Computed values

Al2PAs [Cm], Sn substituting for As (site 3 of 3), 8.33% Sn by DFT-LDA (remark: doubtful) -> cell spin magnetic moment 0.500 μB, highest spin magnetic moment among all atomic sites 0.143 μB
NbReSi [P31m], neutral Si vacancy (6-fold site), 27-atom cell, from the pure elements by optB88-vdW (remark: doubtful: it includes the strain energy of another functional's geometry) -> E_f 0.6 eV
cubic Laves phase YAl2, neutral Al vacancy, supercell of 24 atoms by BLYP -> density of electronic states g(E) within roughly 0.4 eV on either side of the Fermi level 0.625 states/eV per atom
TaNiAl2 [I-4m2], (100) surface, 3.8 Å film by PET-OMat-S (machine-learned potential) -> surface energy per unit area 1.7 J/m2